First-principles data

According to LAK on r2SCAN geometries, H-substituted SnO2 (P42/mnm, O-site dopant fraction x = 3.12%, N_H = 1.7×10²¹ cm⁻³) (periodic array of neutral dopants, at the undoped r2SCAN lattice, no spin-orbit coupling) (remark: not checked against measurements) has an EF − E_CBM of the pure host at equal electron concentration with a homogeneous compensating background charge of 1.542 eV.